- CaBr2·6H2O in P321: r2SCAN+rVV10 B/G ratio 2.23, compressional wave velocity 4.21 km s⁻¹, transverse wave speed c_T 2.23 km s⁻¹, Debye sound velocity v_D 2.50 km s⁻¹, Debye temperature (Θ_D) 340 K, κ_L,min 1.0 W m-1 K-1
- orthorhombic W3Y2O12: DFT (r2SCAN) B/G ratio 2.01, compressional wave velocity 3.66 km s⁻¹, transverse wave speed c_T 2.00 km s⁻¹, Debye sound velocity v_D 2.23 km s⁻¹, Debye temperature (Θ_D) 241 K, κ_L,min 0.56 W m-1 K-1
- MgRhGe in I4/mmm: DFT (r2SCAN) (remark: metallic, and in good metals electrons carry most of the heat) B/G ratio 1.98, compressional wave velocity 5.16 km s⁻¹, transverse wave speed c_T 2.83 km s⁻¹, Debye sound velocity v_D 3.16 km s⁻¹, Debye temperature (Θ_D) 366 K, κ_L,min 0.91 W m-1 K-1
- CaSn2O10P2 in Fddd, No. 70: DFT (r2SCAN) B/G ratio 2.04, compressional wave velocity 6.75 km s⁻¹, transverse wave speed c_T 3.68 km s⁻¹, Debye sound velocity v_D 4.10 km s⁻¹, Debye temperature (Θ_D) 531 K, κ_L,min 1.5 W m-1 K-1
- Ga3Sc10Te3 in P-62m, No. 189: DFT (r2SCAN) (remark: metallic, and in good metals electrons carry most of the heat) B/G ratio 1.55, compressional wave velocity 5.42 km s⁻¹, transverse wave speed c_T 3.19 km s⁻¹, Debye sound velocity v_D 3.54 km s⁻¹, Debye temperature (Θ_D) 378 K, κ_L,min 0.84 W m-1 K-1
- SnPd9Cr2 in P4/mmm, No. 123: DFT (r2SCAN) (remark: metallic, and in good metals electrons carry most of the heat) B/G ratio 3.12, compressional wave velocity 4.72 km s⁻¹, transverse wave speed c_T 2.24 km s⁻¹, Debye sound velocity v_D 2.52 km s⁻¹, Debye temperature (Θ_D) 303 K, κ_L,min 0.83 W m-1 K-1
- Mo2TaB2 in P4/mbm, No. 127: DFT (r2SCAN) (remark: metallic, and in good metals electrons carry most of the heat) B/G ratio 1.62, compressional wave velocity 7.00 km s⁻¹, transverse wave speed c_T 4.07 km s⁻¹, Debye sound velocity v_D 4.52 km s⁻¹, Debye temperature (Θ_D) 591 K, κ_L,min 1.6 W m-1 K-1
- AuCs2IF8 in Immm, No. 71: DFT (r2SCAN) B/G ratio 2.45, compressional wave velocity 2.52 km s⁻¹, transverse wave speed c_T 1.30 km s⁻¹, Debye sound velocity v_D 1.45 km s⁻¹, Debye temperature (Θ_D) 160 K, κ_L,min 0.39 W m-1 K-1
- BiZnSr2As in P21/m, No. 11: r2SCAN+rVV10 B/G ratio 1.83, compressional wave velocity 3.26 km s⁻¹, transverse wave speed c_T 1.83 km s⁻¹, Debye sound velocity v_D 2.04 km s⁻¹, Debye temperature (Θ_D) 192 K, κ_L,min 0.39 W m-1 K-1
- PdTi3S6 in R-3: DFT (r2SCAN) (remark: metallic, and in good metals electrons carry most of the heat) B/G ratio 1.91, compressional wave velocity 5.42 km s⁻¹, transverse wave speed c_T 3.01 km s⁻¹, Debye sound velocity v_D 3.35 km s⁻¹, Debye temperature (Θ_D) 380 K, κ_L,min 0.92 W m-1 K-1
- Mo5TiSi2 in P-4m2, No. 115: DFT (r2SCAN) (remark: metallic, and in good metals electrons carry most of the heat) B/G ratio 1.77, compressional wave velocity 7.19 km s⁻¹, transverse wave speed c_T 4.08 km s⁻¹, Debye sound velocity v_D 4.54 km s⁻¹, Debye temperature (Θ_D) 553 K, κ_L,min 1.4 W m-1 K-1
- Dion–Jacobson layered perovskite Nb2BiCsO7: DFT (r2SCAN) B/G ratio 1.59, compressional wave velocity 4.32 km s⁻¹, transverse wave speed c_T 2.53 km s⁻¹, Debye sound velocity v_D 2.80 km s⁻¹, Debye temperature (Θ_D) 334 K, κ_L,min 0.84 W m-1 K-1
- TiPS in Immm, No. 71: DFT (r2SCAN) (remark: metallic, and in good metals electrons carry most of the heat) B/G ratio 1.37, compressional wave velocity 7.91 km s⁻¹, transverse wave speed c_T 4.81 km s⁻¹, Debye sound velocity v_D 5.32 km s⁻¹, Debye temperature (Θ_D) 636 K, κ_L,min 1.6 W m-1 K-1
- Cr2AsTe6 in P-31m, No. 162: r2SCAN+rVV10 (remark: metallic, and in good metals electrons carry most of the heat) B/G ratio 2.29, compressional wave velocity 3.44 km s⁻¹, transverse wave speed c_T 1.81 km s⁻¹, Debye sound velocity v_D 2.02 km s⁻¹, Debye temperature (Θ_D) 202 K, κ_L,min 0.44 W m-1 K-1
- Ga2MgS4 in P-42m, No. 111: DFT (r2SCAN) B/G ratio 1.98, compressional wave velocity 5.20 km s⁻¹, transverse wave speed c_T 2.86 km s⁻¹, Debye sound velocity v_D 3.19 km s⁻¹, Debye temperature (Θ_D) 339 K, κ_L,min 0.77 W m-1 K-1
- CuTaGe2 in P4/nmm, No. 129: DFT (r2SCAN) (remark: metallic, and in good metals electrons carry most of the heat) B/G ratio 1.95, compressional wave velocity 5.01 km s⁻¹, transverse wave speed c_T 2.76 km s⁻¹, Debye sound velocity v_D 3.08 km s⁻¹, Debye temperature (Θ_D) 371 K, κ_L,min 0.96 W m-1 K-1